scandium yttrium nitride (Sc$_{4}$YN$_{5}$) (R$\bar{3}$m, #166)
functional: SevenNet-l3i5+D3(BJ) (machine-learned potential)
remark: without LO-TO splitting
highest phonon wavenumber at q = 0 (without LO–TO splitting): 676 1/cm

BaPd2CSe (P4mm), +1% biaxial strain in the (100) plane
functional: PBEsol
electronic DOS in a window of about ±0.2 eV centered on the Fermi energy: 0.364 states/eV per atom
energy relative to the unstrained structure: 0.992 meV atom⁻¹
mean biaxial stress (tension positive): 1.036 GPa

cadmium mercury zinc sulfide (CdHgZnS$_{3}$) (P3m1, #156)
functional: PBE
remark: doubtful: the pseudopotential, basis or grid may have caused an error
lowest zone-centre optic mode frequency (negative when imaginary): 30.14 1/cm

layered LiNiO$_{2}$ (R$\bar{3}$m, #166), +2.4% biaxial strain in the (0001) plane
functional: SevenNet-0 (machine-learned potential)
volume per atom: 9.0 Å³ per atom